At the PBEsol ΔSCF on r2SCAN+rVV10 geometries level, an N atom (in C7H12HfNO; bonded to 2 C and Hf, and to Hf of the surface) of the adsorbed product of the step O-Hf(C5H5)(NMe2)2* + H2O → O-Hf(C5H5)(NMe2)(OH)* + HNMe2 (earlier: HfCp(NMe2)3 binds at O-H and loses NMe2 as HNMe2) on ($\bar{1}$11)-oriented monoclinic HfO$_{2}$ after surface hydroxylation (2.3 × 10¹⁴ terminal and 2.3 × 10¹⁴ bridging OH groups/cm²) (adsorbate coverage of 0.76 per nm²) (remark: not checked against measurements; the product may have lower forms) shows a core-level N 1s binding-energy shift (relative to N bonded to 2 C and Hf in gaseous HfCp(NMe2)3) of 0.08 eV. According to LAK + defect scattering theory, a native vanadium interstitial in VSi$_{2}$ [P6$_{2}$22] (remark: not checked against measurements; only the initial slope, as a whole at.% may add far less; a host atom left its site as it relaxed) has a residual resistivity in the dilute limit (averaged over directions) of 76.1 μΩ cm per at.%. According to GGA-PBEsol, TiO$_{2}$ in the anatase structure ((112) thin film, +2% in-plane biaxial strain, C2/c, ideal anatase setting with a ≤ b, single domain, clamped cell, 0 K) (remark: the same calculation in r2SCAN+rVV10 missed its lab check) has a lowest principal static permittivity of 30.5, a middle principal static permittivity of 67.4 and a highest principal static permittivity of 75.9. At the HSE06 on r2SCAN geometries level, an In atom (bonded to 5 O at 2.05 to 2.22 Å) in low-density a-InGaZnO$_{4}$ (ρ = 5.24 g/cm³) (no defects, quench #1) (remark: such values missed their lab check, which had only other elements; a learned potential made the glass) shows a quadrupole coupling C_Q of ¹¹⁵In of -180 MHz. According to RPBE + harmonic transition-state theory on rescaled rev-vdW-DF2 geometries and vibrations, inward diffusion of H at the Si-terminated TaSi2(10-12) surface (1.0 H atoms/nm², from its most stable site on the surface to that up to 2.15 Å deep, no tunneling) (remark: not checked against measurements) has a log10 of the rate constant in s⁻¹ (200 °C) of 2.5, a log10 of the rate constant in s⁻¹ (300 °C) of 4.4 and a log10 of the rate constant in s⁻¹ (400 °C) of 5.7. According to scalar-relativistic r2SCAN, a system of two uncharged Y atoms in free space (lowest potential curve found, separated-atom asymptote set to zero) (remark: not checked against measurements) has an interaction energy (0.7 Å apart) of 755.5 eV, an interaction energy (0.8 Å apart) of 479.2 eV, an interaction energy (0.9 Å apart) of 311.3 eV, an interaction energy (1 Å apart) of 204.4 eV, an interaction energy (1.1 Å apart) of 135.9 eV and an interaction energy (1.2 Å apart) of 90.42 eV. According to HSE06 ΔSCF on r2SCAN+rVV10 geometries, a Cl atom (bonded to Al, and to Mg of the surface) of intact adsorbed AlMe2Cl on MgO(100) (clean surface) (adsorbate coverage of 0.71 per nm²) (remark: not checked against measurements) has a core-level Cl 2p3/2 binding-energy shift (relative to Cl bonded to Al in gaseous AlMe2Cl) of -2.06 eV. According to r2SCAN+rVV10, the reaction Hf(NMe2)3* → Hf(NMe2)2* + NMe2* (further dissociation; following Hf(NMe2)4 → Hf(NMe2)3* + NMe2*; the grafted Hf is bonded to three Ge of the surface) on bare Ge(100)-p(2×2), buckled-dimer reconstruction (lateral cell area of 1.28 nm²) has a N-Ge distance at the transition state (a bond that the reaction forms) of 2.00 Å, a Hf-N distance at the transition state (a bond that the reaction breaks) of 3.20 Å and a lower bound on the transition state's imaginary frequency of 69 cm-1. According to r2SCAN+rVV10, the reaction Mg(C5H5)2(g) + NH2* → NH(MgC5H5)* + C5H6(g) (exchange with a surface group; the two bonds swap partners) at a surface Ga atom on H/In$_{0.25}$Ga$_{0.75}$N(0001), with the reaction site excluded from the H coverage (θ(H) = 3/4, H adsorbed on a neighbouring Ga atom, in-plane cell area 1.11 nm²) (remark: one random arrangement of the alloy) has a zero-point correction to the reaction energy (from the separated reactants to the separated products) of -0.04 eV. At the HSE06 + Boltzmann transport with a constant mean free path level, IrCuAl$_{2}$ [Cmme] (structure optimized with r2SCAN, axes chosen so that b > c > a) (remark: not checked against measurements) shows a transverse orbital magnetoresistance Δρ/ρ (averaged over three axes, with field times mean free path at 100 T nm) of 0.76 %, a transverse orbital magnetoresistance Δρ/ρ (averaged over three axes, with field times mean free path at 1000 T nm) of 48 %, a longitudinal orbital magnetoresistance Δρ/ρ (averaged over three axes, with field times mean free path at 100 T nm) of 0.20 % and a longitudinal orbital magnetoresistance Δρ/ρ (averaged over three axes, with field times mean free path at 1000 T nm) of 4.3 %. At the PBE0-D3(BJ)//ωB97X-D3(BJ) level, the gas-phase dissociative ionization e⁻ + SiH3(NiPr2) → SiH3 + NiPr2⁺ (rearranged) + 2 e⁻ (remark: not checked against measurements) shows a thermochemical threshold energy at 0 K of 8.70 eV. According to r2SCAN+rVV10//rev-vdW-DF2, Ir(CF$_{3}$C(O)CC(CF$_{3}$)O)(CO)$_{2}$/Ir(211) (remark: the same calculation in rev-vdW-DF2 missed its lab check; some starts fell apart, so it may be short-lived) has a formation energy (against Ir(s), CH4(g), H2O(g), HF(g) and H2(g)) of 11.24 eV.